## acid dissociation [In(C3H2O4)(H2O)4]⁺ ⇌ [In(C3H2O4)(OH)(H2O)3] + H⁺ in water, ligand, in any protonation state: malonate
ωB97M-V/SMD//B3LYP-D4 with 12 explicit outer waters results
remark: this method missed its lab check; the method's mean absolute error on like measurements is 1.6 log units
dissociation constant (pKa, 25 °C): 3.9
standard molar Gibbs energy of reaction at 25 °C: 22.0 kJ/mol

## water attack on the SiN_x model cluster Si(NH2)F2-NH2 in the aqueous phase with rupture of the Si–N bond, microsolvated by 3 additional waters, in pure water, associative channel
DLPNO-CCSD(T)/CBS//B3LYP-D4 plus ωB97M-V/SMD solvation results
remark: this method missed its lab check; in ωB97M-V/SMD it lies below a neighboring minimum, so is no barrier from that side
ΔG‡(TS1) vs. separated reactants (Si–O formation, 25 °C): 35.0 kJ/mol
ΔG‡(TS2, H transfer) measured from the separated reactants at 25 °C: 46.3 kJ/mol
relative free energy of TS3 (2 H transfers, 25 °C, isolated reactants = 0): 45.5 kJ/mol

## 4-atom silver cluster on an unsupported MoS2 monolayer with one out of 16 upper-layer S atoms missing, most stable cluster geometry obtained, surface reaction not included
rev-vdW-DF2 results
remark: the same calculation in r2SCAN+rVV10 missed its lab check; each separated part has a vacancy of its own
island binding energy per atom with respect to well-separated adatoms (> 0 if bound): -0.42 eV
single-atom removal energy, referenced to an isolated adatom on the surface: -0.66 eV
fragmentation energy, N → 2 + 2 atoms, both fragments adsorbed: 0.61 eV

## loss of one I atom from adsorbed SiCl2I2 to the surface, forming SiCl2I* and I*, on Si-terminated MoSi2(112) in the tetragonal phase
harmonic transition-state theory on optB88-vdW//rev-vdW-DF2 results
remark: the same calculation in rev-vdW-DF2 missed its lab check on barriers; an adsorbate has partly split
log10 k_fwd (s⁻¹) at 200 °C: 11.3
log10 k_fwd (s⁻¹) at 300 °C: 11.6
log10 k_fwd (s⁻¹) at 400 °C: 11.7

## sublimation of 1/2 mol of solid Mo2Cl10 to give 1 mol of gaseous MoCl5, crystal of discrete molecules packed in C2/m, 3 f.u. in the primitive cell
rev-vdW-DF2 results
remark: this method missed its lab check on differences between like compounds; probably too high, as the crystal has no thermal expansion or disorder; the crystal's vibrations may need more k-points; the crystal's electronic state is unsure
solid-to-vapor entropy change at 1 bar and 298 K: 195 J/(mol K)

## a-InGaZnO4 (low density, 5.53 g/cc), O atom (bonded to 3 Ga; 2.76 Å from the defect) at an O vacancy holding one H (charge -1; as H on metal; the missing O was bonded to 1 In and 2 Ga; nearest metals Ga at 1.6 Å, In at 2.3 Å, Ga at 2.6 Å, Zn at 3.5 Å and Ga at 3.5 Å)
LAK on r2SCAN geometries results
remark: such values missed their lab check; a learned potential made the glass; metals trap two of the electrons, and in HSE06 such forms are almost never as stable as charge +1; includes a lasting rearrangement of the glass
C_Q(¹⁷O): 5.03 MHz

## β-Si3N4(0001) with 6.0 OH/nm² and 6.0 NH/nm², reaction RuCpEt(CO)2 → Ru(C5H5)Et(CO)* + CO (RuCpEt(CO)2 = dicarbonyl(cyclopentadienyl)(ethyl)ruthenium), slab cell with a surface area of 1.50 nm²
rev-vdW-DF2//r2SCAN+rVV10 results
remark: not checked against measurements; the slab has a lower form
final-state energy with products adsorbed, relative to reactants at infinite separation: 1.21 eV
reaction energy from the separated reactants to the separated products: 1.26 eV
gaseous product desorption energy: 0.05 eV

## the gas-phase dissociative electron attachment e⁻ + HfS → Hf + S⁻
CCSD(T)//ωB97X-D3(BJ) results
remark: not checked against measurements; includes a large, rough spin-orbit shift; an atom's spin-orbit lowering may be too small
Eth (thermochemical, 0 K): 4.01 eV